Simulation summary

crystal  symmetry  case  theory  remark  result
polar orthorhombic (Pca21) HfO2 with Si on 3.12% of the cation sites and Ti on 3.12% of the cation sites  -  zero stress, single Hf30SiTiO64 SQS cell, homogeneous polarization switching with polar and spacer layers interchanged  HSE06 on r2SCAN+rVV10 geometries  not checked against measurements; may be too low, as this method's own top may lie elsewhere  energy barrier to polarisation reversal, ΔE_b 13.8 meV per formula unit
hydroxyl-covered anatase TiO2(001) with a terminal OH density of 4.7 × 10¹⁴ cm⁻²  -  C atom (in C2H6Ga; bonded to 3 H and Ga; one of 2 alike) of the adsorbed product of the step O-H* + GaMe3 → O-GaMe2* + CH4, surface coverage 0.78 nm⁻²  HSE06 ΔSCF on r2SCAN+rVV10 geometries  its lab check passed, but had no case like this; the real surface's full reconstruction is left out; the product may have lower forms  C 1s BE (vs. E_vac of the adsorbate-free surface, one-point calibration to experiment) 288.67 eV
ferroelectric Pca2_1 Hf0.5Zr0.5O2(001) film sandwiched between Ti-terminated TiN(111) electrodes under short-circuit conditions  -  8 cation planes thick, ordered alloy, rock-salt TiN strained to fit the film, single domain, polarization counted from cubic fluorite, with Al in place of all the outermost cations and 1/2 O removed for each outermost cation at its top interface, at the top electrode  PBEsol on r2SCAN+rVV10 geometries  the same calculation in r2SCAN+rVV10 missed its lab check; an interface reacted; includes any change in the interface's bonding  switching-induced shift of the electron injection barrier (P away from minus toward the electrode) 0.88 eV
the reaction Mo(CH2CHCH2)Cp(CO)2* → Mo(CH2CCH2)Cp(CO)2* + H* on Mo(321) precovered with 10.8 NH per nm²  -  1.67 nm² cell  r2SCAN+rVV10//rev-vdW-DF2  the same calculation in rev-vdW-DF2 missed its lab check on clean surfaces' barriers  saddle-point energy with respect to the gaseous reactant 0.33 eV
Al(CH3CH(CH2)CH3)3 adsorbed on Al-terminated θ-CuAl2(001) precovered with 1.6 hfac per nm²  -  1.83 nm² cell, hfac: hexafluoroacetylacetonate  RPBE//rev-vdW-DF2  the same calculation in rev-vdW-DF2 missed its lab check on clean surfaces; the surface itself rearranges; it may split as it lands; an adsorbed state may be short-lived; it binds differently on the clean surface  change in E_ads with respect to the pristine surface (positive = less strongly bound) 0.91 eV
unpassivated Cu2O(111) surface  -  reaction Cu* + HCl(g) + 2 pyridine(g) → Cu vacancy holding 1 H + CuCl(py)2(g) (py = pyridine) at a top Cu atom (originally bonded to 1 O), surface unit cell of 1.24 nm²  rev-vdW-DF2//r2SCAN+rVV10  not checked against measurements; its electronic state is in doubt  overall energy of reaction per atom etched -1.05 eV
an extra B atom in amorphous Ti42Si8N50  -  in one cell, at the most stable site, with nearby atoms N 1.43, N 1.46, Si 2.06, Ti 2.39, Ti 2.76 Å away, without zero-point energy  r2SCAN  not checked against measurements; a most stable site has a host atom moved to another place, and a lower one may have been missed; a learned potential made the glass  solution energy per atom at the lowest-energy site, referenced to α-rhombohedral B -0.72 eV
Ga interstitial near the amorphous Al2O3/amorphous InGa3Zn2O8 interface  -  1.3 Å into the amorphous InGa3Zn2O8 from interface 1, bonded to 4 O at charge +3, bonded to 1 Ga + 3 O at charge +1, Fermi level at the VBM of amorphous InGa3Zn2O8, against α-Ga  HSE06  one site in one model; includes a wider rearrangement of the stack; the defect moves or rebonds away from this site; not converged with the cell's size; an unsure charge correction; a hybrid's energy for a metal is a doubtful reference; not checked against measurements  formation energy (q = +3) -9.64 eV; formation energy (q = +2) -5.07 eV; formation energy (q = +1) -2.74 eV
TaN (tantalum mononitride)  P-6m2, no. 187  point defect In_Ta  PBEsol on r2SCAN geometries  not checked against measurements  solution energy of In relative to bulk In and bulk Ta 5.22 eV
Ir(hfac)(CO)2* → Ir(CF3C(O)CC(CF3)O)(CO)2* + H* on Ir(211) + 5.5 CH3/nm²  -  1.82 nm² cell, hfac: hexafluoroacetylacetonate  RPBE//rev-vdW-DF2  -  saddle-point energy with respect to the gaseous reactant 1.43 eV; transition-state energy relative to that on the clean surface, both referenced to the gas phase 1.38 eV
Bi at an Ni site in a-Ni60Nb40  -  sample mean, one value per site  r2SCAN  not checked against measurements; a learned potential made the glass; only 2 sites gave a value  substitutional formation energy referenced to bulk Bi and bulk Ni 2.02 eV
Ag (elemental silver)  Fm-3m, no. 225  point defect Si_Ag  optB86b-vdW on r2SCAN geometries  not checked against measurements  E_sol(Si) vs. bulk Si 0.57 eV